Computed values

Ir3MnLa2 (R-3m, #166), (10-11) slab, Ir termination above La
functional: r²SCAN
WF: 3.42 eV

baddeleyite (ZrO2), Ru at the Zr position (RuZr)
functional: r²SCAN with HSE06 band edges
remark: further charges may be stable
(2-/4-) thermodynamic transition level above the valence band edge: 4.83 eV
(2-/4-) thermodynamic transition level below the conduction band edge: 0.37 eV

L12 Fe3Ga (Pm-3m), (110) surface, ending in half a plane of Fe over FeGa
functional: r²SCAN
surface energy σ: 2.28 J m-2

GaN, P–N defect pair (P_{N}–N_{i})
functional: HSE
remark: P_N–N_i(+3) has rearranged away from the named sites
(3+/1+) thermodynamic transition level above the valence band edge: 1.59 eV
(3+/1+) thermodynamic transition level below the conduction band edge: 1.61 eV

SrZr6O2F22 (P63mc), F on O's site, site 2b at 1/3 2/3 0.35, in the growth that favours it most
functional: r²SCAN with HSE06 band edges
remark: further charges may be stable; The perfect crystal gains by a distortion that a defect or a carrier set off in another calculation, so it is probably unstable at 0 K, and these numbers are for the undistorted form
formation energy (EF = Eg/2): -2.25 eV

Zn12Sc (I4/mmm, #139), (1 1 0) slab, half a plane of Zn termination above 2 Zn and 2 Zn
functional: r²SCAN
surface energy σ: 1.27 J m-2

ordered Hf0.5Zr0.5O2 (Pc, #7), Mg–Sc defect pair (MgHf–ScHf), ordered alloy
functional: HSE
remark: the host may rearrange around Mg_Hf–Sc_Hf(+2); shallow levels aren't counted
upper limit of the stable charge-state range: 2 e

MgCa2Sb2 (Cmc2_1, #36), (1 0 0) slab, MgCa2Sb2 termination above MgCa2Sb2, from the bulk band edges
functional: HSE
ionization potential (IP): 4.12 eV